crystal	symmetry	case	theory	result
NbZrHfN3	Imm2	ε_biax = +2.25% in the (100) plane, all other strains zero	revPBE	density of states N(E) averaged over approximately EF ± 0.2 eV 0.364 states/eV per atom; E(ε) − E(0) 22.10 meV per atom; average in-plane stress (tensile positive) 12.43 GPa
PbMgF6	P4/mmm	-	PBE	density of states N(E) averaged over approximately EF ± 0.2 eV 0.335 states/eV per atom